DFT results

With r²SCAN, we obtain for rutile GeO2 (P42/mnm) with Ta on 6.25% of the Ge sites (2.2×10²¹ cm⁻³) (periodic array of neutral dopants, at the undoped r2SCAN lattice, no spin-orbit coupling) (remark: not checked against measurements; dopant states pin the Fermi level, so the carrier count is an estimate) a Ta d-band center (minority spin, in the conduction band) relative to the valence band maximum of 5.00 eV, a minimum energy of the minority-spin Ta d band within the conduction band, measured from the valence-band edge of 4.47 eV, a maximum energy of the minority-spin Ta d level within the conduction band above the VBM of 5.53 eV, an electron occupancy of the spin-down (minority) Ta d level in the conduction band of 0.0 % and a fraction of the minority-spin Ta d conduction-band state localized on Ta of 60 %.
With HSE06 on r2SCAN geometries, we obtain for substitutionally Ta-doped Zn2SnO4 (P4122) (12.5% of Zn sites, 3.1×10²¹ cm⁻³) (neutral dopants periodically arranged on sites of symmetry 1 with 6-fold oxygen coordination, undoped lattice constants from r2SCAN, SOC omitted) (remark: not checked against measurements) a Ta d-band center (minority spin, in the conduction band) relative to the valence band maximum of 6.61 eV, a minimum energy of the minority-spin Ta d band within the conduction band, measured from the valence-band edge of 5.86 eV, a maximum energy of the minority-spin Ta d level within the conduction band above the VBM of 7.34 eV, an electron occupancy of the spin-down (minority) Ta d level in the conduction band of 0.0 % and a fraction of the minority-spin Ta d conduction-band state localized on Ta of 46 %.